First-principles data

With HSE, we obtain for the v(O)–La(Hf) complex in ferroelectric orthorhombic hafnium oxide (charge 0, spin 1/2, on the O site with 3 Hf at a mean 2.10 Å, about C1 symmetry, nucleus: O with 4 Hf at 2.12 to 2.24 Å, 2.17 Å from the atom with the most spin) (remark: the electron may be partly the host's own) an isotropic ¹⁷O hyperfine coupling a of -10.1 MHz, an axial ¹⁷O hyperfine coupling b (A∥ = a + 2b) of -1.16 MHz, a quadrupole coupling eQVzz/h of ¹⁷O of -1.46 MHz, a field-gradient asymmetry η of 0.25, a net spin on the atom (in its Voronoi cell) of 0.009 electrons and a net s spin on the atom (in its PAW sphere) of 0.001 electrons.
Calculations on N_O at the 180° domain wall on (010) in polar orthorhombic ZrO2 (space group Pca2_1) (tetragonal order parameter of equal sign on both sides, polar layers in registry, charge q = -1, defect at (0.25, 0.25, 0.25) referred to the nonpolar parent cell, O site (CN 4), 54 Å² of wall per defect) with r2SCAN+rVV10 (remark: not checked against measurements; uncorrected for its images' field, which can attract the wall) yield a binding energy to the wall (positive if they attract) of -0.002 eV and a size of its energy difference between the two domains of 0.003 eV.
With HSE, we obtain for self-trapped holes (a peroxide at charge +2) in amorphous In-Zn oxide (In:Zn = 5:1) (on atoms within several Å of an O site at the top of the valence band, initially bonded to In at 2.16, 2.16, 2.25, 2.49 Å, Fermi energy at the CBM, with respect to the defect-free film) (remark: a learned potential made the glass; not checked against measurements, and a related check on crystals missed; one site in one model) a formation energy (charge +2) of 2.19 eV.
With DD-PBE0 on HSE06 geometries, we obtain for the Fe(i)–Au(Si) complex in c-silicon (charge +1, spin 1, about Cs symmetry, nucleus: Si with 4 Si at 2.34 to 2.36 Å, 5.93 Å from the atom with the most spin) (remark: may be spin-contaminated) a net spin on the atom (in its Voronoi cell) of -0.024 electrons.
With PBE0-D3(BJ)/SMD//B3LYP-D4 with no outer waters, we obtain for the aqueous conversion of [VO(C6H5O2)2(H2O)2]⁺ (distorted octahedral, singlet, ligand bound by 2 phenolic O and 1 phenolic OH, protonated at coordinated phenolic O and phenolic O) to [VO(C6H5O2)(C6H6O2)(OH)(H2O)2]⁺ (octahedral, singlet, ligand bound by 1 phenolic O and 1 phenolic OH, protonated at coordinated phenolic O and phenolic O ×2) (balanced by liquid water; ligand, in any protonation state: catecholate) (remark: not checked against measurements) a standard Gibbs energy change at 25 °C of 32.0 kJ/mol.
Calculations on the reaction H2O* + O* → 2 OH* on Ru/Si-terminated CsCl-type RuSi(110) precovered with 14.4 Si per nm² (slab cell with a surface area of 0.97 nm²) with RPBE//rev-vdW-DF2 (remark: the surface itself rearranges; it binds differently on the clean surface) yield an energy of the transition state less that on the clean surface, both relative to the gas of -0.96 eV.
Calculations on a substrate-free TiO2 film (tetragonal rutile, P42/mnm) with (110) orientation and 6 layers of cations (2×1 cell, bare faces, 2 gallium in place of titanium and 1 oxygen vacancy per 38 Å² cell, dopants in the first cation layer from the surface) with PBEsol on r2SCAN+rVV10 geometries (remark: not checked against measurements) yield a solution energy (taking up β-Ga2O3 and giving off rutile TiO2) of 0.569 eV per Ga and a change on doping in the vacuum-level step (face near the dopants minus far face) of -0.33 eV.
With r²SCAN, we obtain for Ti occupying Al sites at the coincidence-lattice interface of NiAl(110) against Si-terminated SiC(111) of the 3C polytype (most stable site, solute coverage 1 atom per 1.16 nm², 10:14 coincidence cell, 10.9° rotation, SiC strained 1.4% and -0.6%) (remark: an idealized interface, with no sites tried inside the SiC) a shortest Ti-Ni distance from the solute of 2.42 Å, a shortest Ti-Si distance from the solute of 2.59 Å, a shortest Ti-C distance from the solute of 2.66 Å, a shortest Ti-Al distance from the solute of 2.88 Å, a Bader charge of the Ti solute of 1.42 e and a Hirshfeld magnetic moment of the Ti solute of 0.00 μB.
Calculations on the gas-phase dissociative ionization e⁻ + AsH2(NMe2) → AsH2 + NMe2⁺ (rearranged) + 2 e⁻ with ωB97M-V//ωB97X-D3(BJ) (remark: not checked against measurements) yield a thermochemical threshold energy at 0 K of 8.01 eV.
With CCSD(T)//ωB97X-D3(BJ), we obtain for the gas-phase ion-pair formation e⁻ + GaMe2(NC4H8) → GaMe2⁻ + NC4H8⁺ (rearranged) + e⁻ (ligand: pyrrolidino) (remark: not checked against measurements) a thermochemical threshold energy at 0 K of 7.71 eV.
Calculations on a Sb atom (in ClSb; bonded to Cl, and to O of the surface) of the adsorbed product of the step O-SbCl2* + H → O-SbCl* + HCl (earlier: SbCl3 binds at O-H and loses Cl as HCl) on α-cristobalite SiO2(101) with 4.9 single silanols per nm² (coverage 0.61 per nm²) with r2SCAN on r2SCAN+rVV10 geometries (remark: the product may have lower forms) yield a Bader charge of Sb (ground state) of 1.29 e and a local spin moment of Sb (ground state) of 0.46 μB.
Calculations on an O atom (bonded to 1 In, 2 Ga and 1 Zn; 3.52 Å from the defect) at an O vacancy (charge 0; the missing O was bonded to 2 In and 1 Ga; nearest metals Ga at 1.5 Å, In at 1.7 Å, In at 2.2 Å, Ga at 3.3 Å and Ga at 3.5 Å) in non-crystalline In–Ga–Zn oxide with [In]:[Ga]:[Zn] = 1:1:2 with r²SCAN (remark: such values missed their lab check; a learned potential made the glass) yield a quadrupole coupling C_Q of ¹⁷O of 3.12 MHz and a field-gradient asymmetry η of 0.50.
With r2SCAN+rVV10, we obtain for C2H6* on bixbyite In2O3(111) fluorinated with 3.4 bridging F per nm² (molecular adsorption, coverage 0.56 nm⁻²) a net Bader charge on the adsorbate of 0.02 e and a vacuum level shift on adsorption of -0.21 eV.
With LC-ωPBE-D3(BJ)/SMD//B3LYP-D4, we obtain for the cleavage of the Si–N bond in the silicon nitride model cluster Si(NH2)F2-N(SiH3)2 by aqueous OH⁻ in the presence of N(CH3)4⁺ (3 extra explicit H2O, [preassociated etchant] = 1 M, associative alternative to the lowest-energy path found) (remark: this method missed its lab check; ωB97M-V's Si-N barriers are far below those from measured etch rates) a Gibbs energy barrier at 25 °C (largest rise from the reactants or any minimum reached first) of 65.2 kJ/mol.
Calculations on tetragonal P42/nmc ZrO2 with Mg and Nb substituting 6.25% and 12.5% of the cations, respectively (relaxed lattice parameters and positions (zero stress), one Zr26Nb4Mg2O64 SQS, no configurational averaging) with HSE (remark: the same calculation in r2SCAN+rVV10 missed its lab check; the tetragonal cell is distorted, and is tetragonal only on average) yield a mean static permittivity (at fixed strain) of 46.4, a lowest principal static permittivity (at fixed strain) of 18.3, a middle principal static permittivity (at fixed strain) of 48.4 and a highest principal static permittivity (at fixed strain) of 72.5.
Calculations on near-interface Ga_As in the pseudomorphic In0.5Ga0.5As/InP(001) heterostructure (1.0 Å from interface 1 on the In0.5Ga0.5As side, at a site with 1 Ga and 3 In nearest neighbours) with HSE (remark: one site in one model; shallow levels aren't counted) yield a stable charge with the Fermi level at the VBM of In0.5Ga0.5As of 0.00 e and a stable charge with the Fermi level at the CBM of In0.5Ga0.5As of -1 e.
Calculations on a Ga atom (bonded to 5 O at 1.83 to 2.05 Å) (the lower in coupling of 2 such) in amorphous Ga-Zn-O with Ga:Zn = 5:1 (non-defective cell, melt-quench realization 8) with LAK on r2SCAN geometries (remark: such values missed their lab check; a learned potential made the glass) yield a quadrupole coupling C_Q of ⁷¹Ga of -20.0 MHz.
With HSE, we obtain for Cu(In) in zinc-blende indium phosphide (space group #216) (remark: this method missed its lab check on levels) an emission width at 300 K (electron capture at charge -1) of 0.21 eV.
With rev-vdW-DF2//r2SCAN+rVV10, we obtain for the reaction Zn* + 2 F* + 2 Si(CH3)3(OCH3)(g) → Zn(OCH3)2(g) + 2 SiF(CH3)3(g) at the added Zn atom (originally bonded to 5 F) on (110) ZnF2 with one additional ZnF2 unit (1.65 nm² slab cell) (remark: r2SCAN+rVV10 missed its lab check on which materials etch) an overall reaction energy per atom removed of 1.49 eV.
With r²SCAN, we obtain for the (001) surface of TiGe2 (space group Fddd) (C54 structure, axes b < a < c, 17.5 Å slab, cut between atomic planes 2.19 Å apart, with Ti and Ge outermost on both sides, reconstructed in a cell of 5.04 × 8.63 Å) (remark: the slab may have begun to change phase, so it may depend on the thickness) a work function of 4.5 eV.
With r²SCAN, we obtain for R3m InGaZnO4 with 11.1% of the Zn atoms replaced by Y (1.4×10²¹ cm⁻³) (non-SOC calculation, crystal with distinct Ga and Zn layers, ordered array of charge-neutral dopants, undoped lattice constants from r2SCAN) (remark: not checked against measurements) a dopant scattering potential for electrons (rms matrix element times cell volume, between states 0.73 Å⁻¹ apart and 1.51 eV from the band edge) of 9 eV Å³.
With r²SCAN, we obtain for K(Y) in rhombohedral yttrium oxyfluoride (remark: this charge state isn't settled) a distance from the K atom to its nearest neighbour, F (charge +3) of 2.50 Å and a displacement of the K atom from the lattice site (charge +3) of 0.10 Å.
With BEEF-vdW + harmonic transition-state theory on rescaled rev-vdW-DF2 geometries and vibrations, we obtain for inward diffusion of O at the N-terminated ε-TaN(10-11) surface (most weakly bound atom of a 4.8 atoms/nm² O adlayer (4 per cell), the rest remaining adsorbed, from its most stable subsurface site within 2.15 Å of the surface to its most stable site at a depth of 2.15–4.3 Å) (remark: not checked against measurements; metastable, as a structure with another adatom moved lies lower; the saddle leads to a state with a displaced host atom) a log10 of the rate constant in s⁻¹ (200 °C) of -14.3, a log10 of the rate constant in s⁻¹ (300 °C) of -9.5 and a log10 of the rate constant in s⁻¹ (400 °C) of -6.1.
Calculations on Co(Zr) in tetragonal zirconia with r2SCAN with HSE06 band edges (remark: less sure for a partly filled d or f shell; the host's gap may be too narrow; this method missed its lab check) yield a transition level above valence band (0/-1) of 1.59 eV, a transition level below conduction band (0/-1) of 4.12 eV, a transition level above valence band (-1/-2) of 2.49 eV and a transition level below conduction band (-1/-2) of 3.22 eV.